Calculated properties

r²SCAN+rVV10 run on orthorhombic PbZrO3(001) (distorted by relaxation)/cubic VN(100) (remark: an idealized interface; this method failed its lab check) finished: high-frequency (clamped-ion) inverse interface capacitance = 0.6 m²/F, clamped-ion equivalent oxide thickness change ΔEOT = 0.2 angstrom
r²SCAN+rVV10 run on P63mc BeO(11-20) on Fm-3m ZrN(100) (remark: an idealized interface; this method failed its lab check) finished: high-frequency (clamped-ion) inverse interface capacitance = 2.6 m²/F, clamped-ion equivalent oxide thickness change ΔEOT = 0.9 angstrom
r²SCAN+rVV10 run on Pnma LaYO3(100) on Pm-3m RuAl(110) (remark: an idealized interface; this method failed its lab check) finished: high-frequency (clamped-ion) inverse interface capacitance = -1.3 m²/F, clamped-ion equivalent oxide thickness change ΔEOT = -0.4 angstrom
r²SCAN+rVV10 run on P41212 TeO2(101) on P63/mmc Ti(10-10), which rearranged (remark: an idealized interface; this method failed its lab check) finished: high-frequency (clamped-ion) inverse interface capacitance = -3.2 m²/F, clamped-ion equivalent oxide thickness change ΔEOT = -1.1 angstrom
r²SCAN+rVV10 run on orthorhombic ScAlN2(110)/fcc Pt(110) (remark: an idealized interface; this method failed its lab check) finished: high-frequency (clamped-ion) inverse interface capacitance = -1.4 m²/F, clamped-ion equivalent oxide thickness change ΔEOT = -0.5 angstrom
r²SCAN+rVV10 run on tetragonal Zr3GeO8(101)/hexagonal Ti(0001) (remark: an idealized interface; this method failed its lab check) finished: high-frequency (clamped-ion) inverse interface capacitance = -3.5 m²/F, clamped-ion equivalent oxide thickness change ΔEOT = -1.2 angstrom
r²SCAN+rVV10 run on P3121 GeO2(10-10) on P63/mmc Ru(10-11) (remark: an idealized interface; this method failed its lab check) finished: high-frequency (clamped-ion) inverse interface capacitance = -2.3 m²/F, clamped-ion equivalent oxide thickness change ΔEOT = -0.8 angstrom
r²SCAN+rVV10 run on Fm-3m ZrO2(110), distorted by relaxation, on Fm-3m Al(110), which rearranged (remark: an idealized interface; this method failed its lab check) finished: high-frequency (clamped-ion) inverse interface capacitance = -1.2 m²/F, clamped-ion equivalent oxide thickness change ΔEOT = -0.4 angstrom
r²SCAN+rVV10 run on orthorhombic YAlO3(001)/bcc W(110) (remark: an idealized interface; this method failed its lab check) finished: high-frequency (clamped-ion) inverse interface capacitance = -0.7 m²/F, clamped-ion equivalent oxide thickness change ΔEOT = -0.3 angstrom
r²SCAN+rVV10 run on cubic MgAl2O4(110)/cubic NiAl(110) (remark: an idealized interface; this method failed its lab check) finished: high-frequency (clamped-ion) inverse interface capacitance = 2.7 m²/F, clamped-ion equivalent oxide thickness change ΔEOT = 0.9 angstrom
r²SCAN+rVV10 run on trigonal GeO2(10-10)/1L-MoS2 (remark: an idealized interface; this method failed its lab check) finished: high-frequency (clamped-ion) inverse interface capacitance = 8.9 m²/F, clamped-ion equivalent oxide thickness change ΔEOT = 3.1 angstrom
r²SCAN+rVV10 run on Pca21 ZrO2(100) on Fm-3m Ni(100) (remark: an idealized interface; this method failed its lab check) finished: high-frequency (clamped-ion) inverse interface capacitance = -0.3 m²/F, clamped-ion equivalent oxide thickness change ΔEOT = -0.1 angstrom
r²SCAN+rVV10 run on Pm-3m BaZrO3(110) on Pm-3m NiAl(110) (remark: an idealized interface; this method failed its lab check) finished: high-frequency (clamped-ion) inverse interface capacitance = 0.2 m²/F, clamped-ion equivalent oxide thickness change ΔEOT = 0.1 angstrom
r²SCAN+rVV10 run on ferroelectric orthorhombic HfO2(100)/cubic TaN(100) (remark: an idealized interface; this method failed its lab check) finished: high-frequency (clamped-ion) inverse interface capacitance = -0.5 m²/F, clamped-ion equivalent oxide thickness change ΔEOT = -0.2 angstrom
r²SCAN+rVV10 run on Pn-3m SiC2N4(100), distorted by relaxation, on phosphorene (remark: an idealized interface; this method failed its lab check) finished: high-frequency (clamped-ion) inverse interface capacitance = -2.7 m²/F, clamped-ion equivalent oxide thickness change ΔEOT = -0.9 angstrom
r²SCAN+rVV10 run on orthorhombic SrZrO3(001)/bcc Ta(110) (remark: an idealized interface; this method failed its lab check) finished: high-frequency (clamped-ion) inverse interface capacitance = -2.6 m²/F, clamped-ion equivalent oxide thickness change ΔEOT = -0.9 angstrom